At the v2-sregTM level, Ta2MoSi2C5 in P3m1 shows a density of states within about 0.4 eV of the Fermi level of 0.425 states/eV per atom.
At the HISS level, Ti2V10Cr3Mo in Pmmm shows a density of states within about 0.4 eV of the Fermi level of 0.934 states/eV per atom and an energy of mixing from TiV5Mo2 and TiV5Cr2 in the I4/mmm structure of -0.145 meV/atom.
At the DFT-PBEsol level, Cs2IrF6 in Fm-3m shows a density of states within about 0.4 eV of the Fermi level of 0.589 states/eV per atom, a spin polarisation near the Fermi level of -58.26 % and a largest spin moment on one atom of 0.554 μB.
According to DFT-HSE06, B substituting for C in rock-salt ZrC in Fm-3m (1 in 16) has a density of states within about 0.4 eV of the Fermi level of 0.144 states/eV per atom.
According to r2SCAN+rVV10, V substituting for Co in D019 MoCo3 in P63/mmc (1 in 18) has a density of states within about 0.4 eV of the Fermi level of 0.728 states/eV per atom, a spin polarisation near the Fermi level of 0.34 %, a net spin moment of the cell of 11.51 μB and a largest spin moment on one atom of 1.065 μB.
According to MS-PBEl, Pb_{Ga} in LaGa2 in Fd-3m (6.25% Pb substitution) has a density of states within about 0.4 eV of the Fermi level of 0.578 states/eV per atom.
At the LAK level, Ag_{Rh} (14-fold site) in Y2Rh5As2 in P4/mmm (1 out of 20) shows a density of states within about 0.4 eV of the Fermi level of 0.437 states/eV per atom.
At the SOGGA level, NbPd6Zn in P4/mmm shows a density of states within about 0.4 eV of the Fermi level of 0.501 states/eV per atom.
At the optB88-vdW level, β-molybdenum diboride shows a density of states within about 0.4 eV of the Fermi level of 0.302 states/eV per atom.
According to vdW-DF, neutral Rh_{Ga} in Li2RhGa in F-43m (32 atoms per supercell) has a density of states within about 0.4 eV of the Fermi level of 0.406 states/eV per atom.
At the DFT-r2SCAN level, VCr3 in P4/mmm shows a density of states within about 0.4 eV of the Fermi level of 0.573 states/eV per atom.
At the DFT-r2SCAN level, neutral v_{V} in TiV2Sb in P4_2/mmc (32 atoms per supercell) shows a density of states within about 0.4 eV of the Fermi level of 1.086 states/eV per atom.